We ran B3LYP-D4/C-PCM on the second intermediate in the aqueous cleavage of the Si-O bond of SiF3-OSiH3 (a cluster model of SiO2) by HO2⁻ (keeping its O-O bond) (3 further explicit waters, etchant at 1 mol/L, associative path; at this point: adduct) and found that its Si–O(leaving group) distance is 1.727 Å. We ran B3LYP-D4/C-PCM on the first transition state in the aqueous cleavage of the Si-O bond of Si(OSiH3)2(CH3)-OSiH3 (a cluster model of a low-k organosilicate) by water (helped by NH3) (3 further explicit waters, etchant at 1 mol/L, associative path; at this point: Si-O forms and H transfer) and found that its Si–O(leaving group) distance is 1.682 Å, its magnitude of the imaginary wavenumber is 788 cm-1, its length of the partially formed Si-O bond is 1.902 Å and its angle between the forming bond and the leaving-group bond is 87 °. When the second transition state in the aqueous cleavage of the Si-O bond of Si(OH)-O at a corner of the prism Si6O9, on the edge between its two triangles, whose other corners bear H (a cluster model of SiO2) by HF (3 further explicit waters, etchant at 1 mol/L, associative path; at this point: 2 H transfers) is calculated with B3LYP-D4/C-PCM, the Si–O(leaving group) distance is 1.946 Å and the magnitude of the imaginary wavenumber is 204 cm-1. We ran B3LYP-D4/C-PCM on the second transition state in the aqueous cleavage of the Si-O bond of SiF3-OAs(OH)2 (a cluster model of arsenic-doped oxide) by HF2⁻ (3 further explicit waters, etchant at 1 mol/L, associative path; at this point: Si-F forms and H transfer) and found that its Si–O(leaving group) distance is 1.672 Å, its magnitude of the imaginary wavenumber is 87 cm-1, its length of the partially formed Si-F bond is 2.429 Å and its angle between the forming bond and the leaving-group bond is 82 °. We ran ωB97X-D3(BJ) on the reaction of SiH3N(CH3)2 with CH3OH to form SiH3OCH3 and HN(CH3)2 in the gas phase and found that its interatomic distance R(Si-O) of the newly created bond in the first product is 1.65 Å, its Mayer bond order of the first product's new silicon–oxygen bond is 1.13, its Hirshfeld charge of Si in the first product is 0.38 e, its newly formed H–N bond distance in product 2 is 1.01 Å and its Mayer bond order of the second product's new hydrogen–nitrogen bond is 0.98. When the first transition state in the aqueous cleavage of the Si-O bond of Si(CH3)2(CH2OC(O)(C(CH3)(=CH2)))-OCH3 by acid hydrolysis with H3O⁺ (3 further explicit waters, etchant at 1 mol/L, associative path; at this point: Si-O forms and H transfer) is calculated with B3LYP-D4/C-PCM, the Si–O(leaving group) distance is 1.828 Å, the magnitude of the imaginary wavenumber is 68 cm-1, the length of the partially formed Si-O bond is 2.381 Å and the angle between the forming bond and the leaving-group bond is 176 °. We ran B3LYP-D4/C-PCM on the first intermediate in the aqueous cleavage of the Si-O bond of Si(OSiH3)2(OH)-OH (a cluster model of SiO2) by HF2⁻ (3 further explicit waters, etchant at 1 mol/L, associative path; at this point: adduct) and found that its Si–O(leaving group) distance is 1.693 Å, its d(Si–F) of the new bond is 1.720 Å and its ∠(new ligand–central atom–leaving group) is 88 °. We ran B3LYP-D4/C-PCM on the third transition state in the aqueous cleavage of the Si-O bond of Si(OH)3-OGa(OH)2(H2O) (a cluster model of a silicate of Ga) by HF with H3O⁺ (3 further explicit waters, etchant at 1 mol/L, its parts already together, associative path; at this point: 2 H transfers) and found that its Si–O(leaving group) distance is 1.671 Å and its magnitude of the imaginary wavenumber is 597 cm-1. When the third intermediate in the aqueous cleavage of the Si-O bond of SiF3-OGe(OH)3 (a cluster model of SiGe's oxide) by acid hydrolysis with H3O⁺ (3 further explicit waters, etchant at 1 mol/L, associative path; at this point: adduct) is calculated with B3LYP-D4/C-PCM, the Si–O(leaving group) distance is 1.837 Å. When the second transition state in the aqueous cleavage of the Si-O bond of Si(OH)2F-OSiH3 (a cluster model of SiO2) by NH2O⁻ (3 further explicit waters, etchant at 1 mol/L, associative path; at this point: Si-O breaks) is calculated with B3LYP-D4/C-PCM, the Si–O(leaving group) distance is 2.426 Å and the magnitude of the imaginary wavenumber is 110 cm-1. When the first intermediate in the aqueous cleavage of the Si-O bond of Si(NH2)2(OH)-OSiH3 (a cluster model of silicon oxynitride) by H3PO4 (3 further explicit waters, etchant at 1 mol/L, associative path; at this point: adduct) is calculated with B3LYP-D4/C-PCM, the Si–O(leaving group) distance is 1.660 Å. When the intermediate in the aqueous cleavage of the Si-O bond of Si(OH)-O at a corner of the cage Si4O6, whose other corners bear H (a cluster model of SiO2) by HF2⁻ (3 further explicit waters, etchant at 1 mol/L, associative path; at this point: adduct) is calculated with B3LYP-D4/C-PCM, the Si–O(leaving group) distance is 1.854 Å, the d(Si–F) of the new bond is 1.688 Å and the ∠(new ligand–central atom–leaving group) is 174 °. When the first transition state in the aqueous cleavage of the Si-O bond of Si(OSiH3)F2-OSiH3 (a cluster model of SiO2) by HF with HCl (3 further explicit waters, etchant at 1 mol/L, its parts already together, associative path; at this point: Si-F forms and H transfer) is calculated with B3LYP-D4/C-PCM, the Si–O(leaving group) distance is 1.615 Å, the magnitude of the imaginary wavenumber is 169 cm-1, the length of the partially formed Si-F bond is 2.184 Å and the angle between the forming bond and the leaving-group bond is 82 °. We ran B3LYP-D4/C-PCM on the first intermediate in the aqueous cleavage of the Si-O bond of SiF3-OSi(OH)3 (a cluster model of SiO2) by H2SO4 (3 further explicit waters, etchant at 1 mol/L, its parts already together, associative path; at this point: adduct) and found that its Si–O(leaving group) distance is 1.631 Å. When the second transition state (TS2) in the mechanism by which HF cleaves the Si–O bond of Si(OSiH3)2(OH)-OSiH3 (a cluster representing SiO2) in water (3 further explicit waters, etchant at 1 mol/L, associative path; at this point: H transfer) is calculated with B3LYP-D4/C-PCM, the Si–O(leaving group) distance is 1.845 Å and the magnitude of the imaginary wavenumber is 459 cm-1. We ran B3LYP-D4/C-PCM on the second transition state in the aqueous cleavage of the Si-O bond of Si(C3H7)(OH)2-OSiH3 (a cluster model of a low-k film or a silane's monolayer) by water (helped by H3PO4) (3 further explicit waters, etchant at 1 mol/L, associative path; at this point: Si-O breaks and 2 H transfers) and found that its Si–O(leaving group) distance is 1.925 Å and its magnitude of the imaginary wavenumber is 275 cm-1.